First-principles data

crystal & system & functional & remark & result \\
\hline
interstitial Al in amorphous Y$_2$O$_3$ & defect charge +1, E$_F$ at mid-gap, mean over cells (lowest-energy site in each) & PBEsol on r2SCAN geometries & not checked against measurements; a learned potential made the glass; charge or spin leaves the guest in some cells; the glass settled further in some cells & solution energy relative to bulk Al -0.96 eV; E$_{sol}$ vs. isolated Al atom -4.77 eV \\
gaseous P2H4 & name: diphosphane & binary-encounter-Bethe (BEB) theory on Hartree-Fock orbitals with an ωB97M-V threshold & not checked against measurements & total cross section for ionization by electron impact at 10 eV 0.0561 Å²; total cross section for ionization by electron impact at 12 eV 0.739 Å²; total cross section for ionization by electron impact at 15 eV 2.00 Å²; total cross section for ionization by electron impact at 20 eV 4.29 Å²; total cross section for ionization by electron impact at 30 eV 7.08 Å²; total cross section for ionization by electron impact at 50 eV 8.81 Å² \\